Calculated properties

According to DFT (PBEsol), MgAlAsSe in R3m has a volume of 24.4 Å³ per atom.